Computed values

RPBE//r²SCAN+rVV10 run on initially bare Si0.5Ge0.5(100), with buckled dimers (p(2×2)), after adsorbing 13.1 Br per nm², removal of one surface atom as SiBr3(g), 1.23 nm² cell (remark: not checked against measurements; a rebuilt layer, which a real surface needn't reach; an upper bound; one random arrangement of the alloy) finished: minimum removal energy over the sites sampled, any ligands coming from the surface = 1.19 eV